Computed values

## PtCoNi2Si2 in P4mm
hybrid DFT (HSE06) results
c$_{44}$: 77.33 GPa
ν$_{VRH}$: 0.352
polycrystalline longitudinal elastic wave velocity v$_{l}$: 5.723 km s⁻¹
speed of sound (shear waves, polycrystal): 2.738 km s⁻¹
elastic-constant Debye temperature T$_{D}$: 403.5 K

## orthorhombic Ag$_{4}$BrCl$_{3}$ in No. 38
hybrid DFT (HSE06) results
calculated smallest valence-to-conduction band gap at the same k-point: 2.407 eV

## cubic ZnTiF$_{6}$ (zinc hexafluorotitanate) in No. 225, +3% biaxial strain parallel to (001), zero out-of-plane strain
DFT (r2SCAN) results
E$_{strained}$ − E$_{unstrained}$: 17.27 meV/atom
average in-plane stress (tensile positive): 5.661 GPa

## monoclinic PtS$_{2}$SnTe$_{2}$ in No. 10, -3.6% uniaxial deformation along [100]
rVV10 results
remark: doubtful: it relaxed to a cell whose proportions differ from the given one's by over 8%
lowest Γ-point phonon frequency excluding acoustic modes (imaginary reported as negative): 68.26 1/cm

## NbAgCo3Ni in R3m, +1.5% biaxial strain in the (0001) plane, other dimensions held
MS0 results
net magnetization: 0.54 μB per atom

## In2GaAlP3Sb in Cm
MACE-MPA-0 (machine-learned potential) results
lowest Γ-point phonon frequency excluding acoustic modes (imaginary reported as negative): 57.60 1/cm

## orthorhombic Mn$_{3}$NbRu$_{3}$Ta$_{2}$Ti$_{3}$ in No. 35
AM05 results
average DOS within approximately ±0.4 eV of the Fermi level: 0.360 states/eV per atom

## orthorhombic As$_{4}$GaIn$_{5}$Sb$_{2}$ in No. 21
MACE-MPA-0+D3(BJ) (machine-learned potential) results
G$_{Hill}$: 19.81 GPa
Young's modulus E in the Hill approximation: 52.86 GPa
maximum zone-centre vibrational frequency of the computational cell: 229.9 1/cm
ν$_{VRH}$: 0.334
Vickers hardness predicted by an empirical model: 2.992 GPa
polycrystalline longitudinal elastic wave velocity v$_{l}$: 3.789 km s⁻¹